Computed values

Calculations on TiLi2K2Se4 [C2/m, monoclinic] with GGA-PBEsol yield a lowest optical phonon frequency at Γ (imaginary shown as negative) of -167.5 cm⁻¹.
Calculations on AgPtCd2 [P4/mmm, tetragonal] with LDA+SOC yield a density of states N(E) averaged over approximately EF ± 0.2 eV of 0.301 states/eV per atom.
Calculations on hafnium diphosphide [P6/mmm, hexagonal] with rev-vdW-DF2 (remark: doubtful: the cell is unstable against strain in DFT) yield a c11 of 103.6 GPa, a c12 of 163.7 GPa, a c13 of 93.81 GPa, a c33 of 174.9 GPa and a c44 of 3.15 GPa.
With r²SCAN, we obtain for Cu3HgPd2 [P4/mmm, tetragonal] a ΔEf of -0.05 eV per atom.
Calculations on Hg2Tl2RbCsS4 [P2, monoclinic] with GGA-PBEsol yield an atomic volume of 33.4 Å³ per atom.
Calculations on AlB2-type yttrium disilicide ([0001]–[1-100] shear strain: +3.6%) with vdW-DF-cx yield a density of states N(E) averaged over approximately EF ± 0.2 eV of 0.574 states/eV per atom, an avg. Fermi velocity vF of 6.961 10⁵ m/s, a strain-induced change in total energy of 3.509 meV/atom and a shearing stress (τ) of 1.764 GPa.
With r2SCANh, we obtain for Bi2SrLi4 [R-3m, rhombohedral] a calculated Eg of 1.26 eV.
Calculations on Ba2NF [R-3m, rhombohedral] with r²SCAN yield a unit-cell parameter a of 3.994 angstrom, a lattice parameter c of 19.92 angstrom, a calculated density of 5.569 g/cm^3, an average nearest-neighbor distance of 2.799 angstrom, a shortest F–X distance (X in the first shell) of 2.935 angstrom and a longest F bond length in the first coordination shell of 2.935 angstrom.